DFT (PBEsol) predicts that a neutral missing Al atom (site 3 of 3) in GaAl₅ [C2/m, no. 12] (36-atom cell, Ga-rich) has a defect formation energy of 0.64 eV.
DFT-LDA gives a neutral missing Sc atom in ordered Sc₀.₅Al₀.₅N [R-3m, no. 166] (under +2% of biaxial strain in the (0001) plane ({111} on the underlying cubic axes), 32-atom cell, from the pure elements) a defect formation energy of 9.68 eV.
DFT-LDA gives a neutral missing Li atom (site 2 of 2) in Li₃AlGa₂S₃Se₃ [Cm, no. 8] (36-atom cell, from the pure elements) (remark: doubtful: it includes the strain energy of another functional's geometry) a defect formation energy of 2.76 eV.
WC predicts that a neutral missing O atom (site 5 of 6) in Ta₃VO₁₀ [Amm2, no. 38] (28-atom cell, from the pure elements) (remark: doubtful: it includes the strain energy of another functional's geometry) has a defect formation energy of 4.64 eV.
RPBE predicts that a neutral Ti interstitial in TiSiC2 [R3m] (28-atom cell, from the pure elements) (remark: doubtful: it includes the strain energy of another functional's geometry) has a defect formation energy of 1.89 eV.
vdW-DF-C09 gives a neutral missing Bi atom (site 2 of 2) in PbBi₂TiO₆ [R3, no. 146] (30-atom cell, from the pure elements) (remark: doubtful: it includes the strain energy of another functional's geometry) a defect formation energy of 4.31 eV.
r2SCAN+rVV10 predicts that a neutral missing Ti atom in TiS₃ [P2₁/m, no. 11] (32-atom cell, Ti-rich) (remark: doubtful: it includes the strain energy of another functional's geometry) has a defect formation energy of 7.45 eV.
DFT (r2SCAN) gives a neutral S-on-Se antisite defect (next to 3 Mo) in MoVS₂Se₂ [P3m1, no. 156] (24-atom cell, from the pure elements) (remark: doubtful: it includes the strain energy of another functional's geometry) a defect formation energy of -0.49 eV.
PET-OMAD-S (machine-learned potential) gives a neutral missing Hf atom in Hf₂Ta₃C₅ [C2/m, no. 12] (30-atom cell, from the pure elements) a defect formation energy of 7.72 eV.
MACE-MPA-0 (machine-learned potential) predicts that a neutral Ti vacancy (site 2 of 3) in TlTi5Se8 [C2/m] (28-atom cell, from the pure elements) has a defect formation energy of 2.18 eV.
DFT (PBEsol) gives a neutral missing Ca atom in CaMgO₄ [P2₁/c, no. 14] (24-atom cell, from the pure elements) a defect formation energy of 7.86 eV.
AM05 gives neutral interstitial H in zinc-blende GaN (32-atom cell, N-rich) (remark: doubtful: it includes the strain energy of another functional's geometry) a defect formation energy of 2.82 eV.